Simulation summary

| formula | symmetry | experiment | theory | calculated band gap [eV] |
|---|---|---|---|---|
| SrHg3Ti4O12 | Im-3 | - | HSEsol | 3.0 |
| Cd2Si3Se6S2 | No. 3 | - | HSE06 hybrid DFT | 3.0 |
| Be2B2O5 | No. 4 | - | HSE06 hybrid DFT | 10.0 |
| Cs5KTi2O7 | P21 | - | HSE06 hybrid DFT | 4.9 |
| ordered In0.5Al0.5P | No. 115 | In0.5Al0.5P (alloy, F-43m): smallest direct gap 2.61 eV (film, 6e+17 carriers per cm³, p-type cladding layer in laser structure, photoreflectance) | G0W0 with spin-orbit coupling | 2.4 |
| Rb2KBa2W2O12As | No. 2 | - | r²SCAN0 | 6.6 |
| NaLiCaPd2 | Pnma | - | r2SCAN meta-GGA | 0.0 |
| SiPN3 | No. 33 | - | HSE06 hybrid DFT | 5.8 |